* α-cristobalite SiO2(101) with 4.9 single silanols per nm², surface O atom (bonded to Si, and to Ta of the adsorbate; 0.1 Å above the adsorbate-free surface's top heavy atom) beside the adsorbed product of the step O-Ta(NMe2)4* + H2O → O-Ta(NMe2)3(OH)* + HNMe2 (earlier: Ta(NMe2)5 binds at O-H and loses NMe2 as HNMe2), coverage 0.61 per nm²: r2SCAN ΔSCF on r2SCAN+rVV10 geometries (remark: its lab check passed, but had no case like this; the product may have lower forms) core-level O 1s binding energy (from the vacuum level of the adsorbate-free surface, calibrated to one measured line) 536.69 eV, core-level O 1s binding-energy shift (relative to the substrate's own line) -1.28 eV, initial-state part of the O 1s shift (relative to the substrate's own line) -0.54 eV, final-state (screening) part of the O 1s shift (relative to the substrate's own line) -0.74 eV
* hydroxylated m-HfO2(-111) slab with 2.3 singly coordinated and 2.3 bridge-bonded OH groups per nm² of surface, surface O atom (bonded to 2 Hf, and to Hf of the adsorbate; 0.6 Å below the adsorbate-free surface's top heavy atom) beside intact adsorbed HfI4, areal coverage of 0.76 per square nanometer: HSE06 ΔSCF on r2SCAN+rVV10 geometries (remark: its lab check passed, but had no case like this; at best metastable, as a reacted form is lower; a bond of the surface opens) core-level O 1s binding energy (from the vacuum level of the adsorbate-free surface, calibrated to one measured line) 535.85 eV, core-level O 1s binding-energy shift (relative to the substrate's own line) 0.65 eV